First-principles data

[LAK on r2SCAN geometries] a-InGaZnO4 (cooling rate 270 K/ps), O atom (bonded to 1 In, 1 Ga and 2 Zn; 3.23 Å from the defect) at an O vacancy holding two H (charge +2; as one H on metal and a hydroxyl; the missing O was bonded to 1 In, 1 Ga and 2 Zn; nearest metals Ga at 1.8 Å, Zn at 2.1 Å, In at 2.3 Å, Zn at 2.5 Å and Zn at 3.3 Å) (remark: such values missed their lab check; a learned potential made the glass; the sign means little, as η is near 1): ¹⁷O quadrupolar coupling constant C_Q = -2.74 MHz
[LAK on r2SCAN geometries] amorphous InGaZnO_x (In/Ga/Zn molar ratio 2/2/1), O atom (of a hydroxyl; neighbours Ga at 1.88 Å (which has 4 O), In at 2.13 Å (5 O); H at 0.972 Å; 0.97 Å from the defect) at interstitial H (charge -1; as a hydroxyl; nearest metals Ga at 2.3 Å, In at 2.7 Å, Ga at 2.9 Å, In at 2.9 Å and Ga at 2.9 Å) (remark: such values missed their lab check; a learned potential made the glass; metals trap two of the electrons, and in HSE06 such forms are almost never as stable as charge +1; the sign means little, as η is near 1): ¹⁷O quadrupolar coupling constant C_Q = 6.53 MHz, electric field gradient asymmetry parameter = 0.94
[HSE06 on r2SCAN geometries] amorphous InGaZnO_x (In/Ga/Zn molar ratio 1/1/2), O atom (bonded to 1 Ga and 2 Zn; 3.18 Å from the defect) at interstitial H (charge -1; as a hydroxyl; nearest metals Zn at 2.3 Å, Zn at 2.4 Å, In at 2.5 Å, Ga at 2.6 Å and Ga at 2.8 Å) (remark: such values missed their lab check; a learned potential made the glass; it may ionize in a larger cell; metals trap two of the electrons, and in HSE06 such forms are almost never as stable as charge +1; the sign means little, as η is near 1): ¹⁷O quadrupolar coupling constant C_Q = 4.11 MHz
[LAK on r2SCAN geometries] amorphous InGaZnO_x (In/Ga/Zn molar ratio 1/3/2), O atom (bonded to 1 Ga and 2 Zn; 2.65 Å from the defect) at an O vacancy holding one H (charge -1; as H on metal; the missing O was bonded to 1 In and 3 Ga; nearest metals Ga at 1.8 Å, Ga at 2.2 Å, In at 2.2 Å, Ga at 2.4 Å and Ga at 3.0 Å) (remark: such values missed their lab check; a learned potential made the glass; metals trap two of the electrons, and in HSE06 such forms are almost never as stable as charge +1; includes a lasting rearrangement of the glass): ¹⁷O quadrupolar coupling constant C_Q = -2.87 MHz
[HSE06 on r2SCAN geometries] amorphous InGaZnO_x (In/Ga/Zn molar ratio 2/1/1), O atom (bonded to 1 Ga and 2 Zn; 3.35 Å from the defect) at an O vacancy (charge 0; the missing O was bonded to 3 In and 1 Zn; nearest metals Zn at 1.7 Å, In at 1.8 Å, In at 2.2 Å, In at 2.6 Å and Zn at 3.5 Å) (remark: such values missed their lab check; a learned potential made the glass; the sign means little, as η is near 1): ¹⁷O quadrupolar coupling constant C_Q = 4.00 MHz
[HSE06 on r2SCAN geometries] non-crystalline In-Zn oxide of metal composition In:Zn = 1:5, O atom (bonded to 1 In and 3 Zn at 1.92 to 2.25 Å) (the lower in coupling of 2 such), defect-free, melt-quenched sample 1 (remark: such values missed their lab check; a learned potential made the glass): ¹⁷O quadrupolar coupling constant C_Q = -2.75 MHz
[LAK on r2SCAN geometries] amorphous InGaZnO_x (In/Ga/Zn molar ratio 1/2/1), O atom (bonded to 4 In at 2.07 to 2.35 Å), defect-free, melt-quenched sample 1 (remark: such values missed their lab check; a learned potential made the glass): ¹⁷O quadrupolar coupling constant C_Q = 2.81 MHz
[LAK on r2SCAN geometries] non-crystalline In-Ga oxide of metal composition In:Ga = 3:1, O atom (bonded to 2 In and 1 Ga; 3.75 Å from the defect) at interstitial H (charge -1; as a hydroxyl; nearest metals In at 2.7 Å, In at 2.7 Å, In at 2.7 Å, Ga at 2.8 Å and In at 3.2 Å) (remark: such values missed their lab check; a learned potential made the glass; metals trap two of the electrons, and in HSE06 such forms are almost never as stable as charge +1; includes a lasting rearrangement of the glass): ¹⁷O quadrupolar coupling constant C_Q = 2.94 MHz
[r2SCAN with semicore states] amorphous In-Ga-Zn oxide (In:Ga:Zn = 4:1:1), O atom (bonded to 3 In and 1 Ga at 1.94 to 2.25 Å), defect-free, quenched sample 1 (remark: such values missed their lab check; a learned potential made the glass): ¹⁷O quadrupolar coupling constant C_Q = 1.64 MHz
[LAK on r2SCAN geometries] non-crystalline In-Zn oxide of metal composition In:Zn = 5:1, O atom (bonded to 3 In and 1 Zn at 2.12 to 2.29 Å), defect-free, melt-quenched sample 2 (remark: such values missed their lab check; a learned potential made the glass; the sign means little, as η is near 1): ¹⁷O quadrupolar coupling constant C_Q = -3.53 MHz
[LAK on r2SCAN geometries] non-crystalline Ga-Zn oxide of metal composition Ga:Zn = 5:1, O atom (bonded to 3 Ga; 3.74 Å from the defect) at interstitial H (charge -1; as a hydroxyl; nearest metals Ga at 2.3 Å, Zn at 2.8 Å, Ga at 3.0 Å, Ga at 3.1 Å and Ga at 3.1 Å) (remark: such values missed their lab check; a learned potential made the glass; metals trap two of the electrons, and in HSE06 such forms are almost never as stable as charge +1): ¹⁷O quadrupolar coupling constant C_Q = 6.54 MHz
[r2SCAN] amorphous In-Zn oxide (In:Zn = 1:3), O atom (bonded to 1 In and 3 Zn; to 1 In and 4 Zn without the defect; 2.94 Å from the defect) at interstitial H (charge +1; as a hydroxyl; nearest metals Zn at 2.5 Å, In at 2.6 Å, Zn at 2.6 Å, Zn at 2.6 Å and Zn at 2.6 Å) (remark: such values missed their lab check; a learned potential made the glass): ¹⁷O quadrupolar coupling constant C_Q = 3.78 MHz, electric field gradient asymmetry parameter = 0.40
[r2SCAN] amorphous InGaZnO_x (In/Ga/Zn molar ratio 10/1/1), O atom (bonded to 4 In; 3.44 Å from the defect) at an O vacancy (charge 0; the missing O was bonded to 2 In and 1 Ga; nearest metals In at 1.7 Å, In at 1.8 Å, Ga at 2.2 Å, In at 3.6 Å and Zn at 3.8 Å) (remark: such values missed their lab check; a learned potential made the glass; it may ionize in a larger cell): ¹⁷O quadrupolar coupling constant C_Q = -2.98 MHz, electric field gradient asymmetry parameter = 0.11
[HSE06 on r2SCAN geometries] amorphous In-Ga-Zn oxide (In:Ga:Zn = 1:3:6), O atom (bonded to 1 Ga and 2 Zn; 3.90 Å from the defect) at interstitial H (charge +1; as a hydroxyl; nearest metals Ga at 2.4 Å, Zn at 2.4 Å, Zn at 2.6 Å, Ga at 3.2 Å and Zn at 3.4 Å) (remark: such values missed their lab check; a learned potential made the glass): ¹⁷O quadrupolar coupling constant C_Q = 5.09 MHz
[LAK on r2SCAN geometries] non-crystalline Ga-Zn oxide of metal composition Ga:Zn = 1:5, O atom (bonded to 4 Zn; 2.81 Å from the defect) at an O vacancy (charge 0; the missing O was bonded to 2 Ga and 1 Zn; nearest metals Ga at 1.4 Å, Ga at 1.6 Å, Zn at 1.7 Å, Zn at 3.3 Å and Zn at 3.4 Å) (remark: such values missed their lab check; a learned potential made the glass): ¹⁷O quadrupolar coupling constant C_Q = 1.56 MHz
[HSE06 on r2SCAN geometries] amorphous Ga2O3, O atom (bonded to 3 Ga; 3.22 Å from the defect) at interstitial H (charge -1; as H on metal; nearest metals Ga at 1.6 Å, Ga at 2.4 Å, Ga at 2.6 Å, Ga at 2.9 Å and Ga at 2.9 Å) (remark: such values missed their lab check; a learned potential made the glass; the structure isn't a minimum in HSE06; usually not the lowest form at this charge): ¹⁷O quadrupolar coupling constant C_Q = 5.19 MHz